DFT results

| crystal | symmetry | system | functional | remark | result |
|---|---|---|---|---|---|
| ZnAg4MgLi2 | R-3m, no. 166 | (10-10) surface, film 3.9 angstroms in thickness | DFT (PBE) | - | work function 3.48 eV |
| L10 PtFe | P4/mmm, no. 123 | (110) surface, film 7.6 angstroms in thickness | DFT (PBEsol) | - | average nearest-neighbor distance 2.607 angstrom; geometric slab thickness excluding atomic radii 5.627 angstrom; shortest nearest-neighbor distance 2.606 angstrom |
| AlAuSe2 | Pmn2_1, no. 31 | free-standing 2D crystal, 2 ML | PBE+D3(BJ) | - | calculated min. direct gap 0.547 eV |
| SiGe | Pm, no. 6 | neutral Ge vacancy (site 1 of 8), 32-atom supercell, Si-rich conditions | DFT (r2SCAN) | doubtful: it includes the strain energy of another functional's geometry | ΔEf 3.20 eV |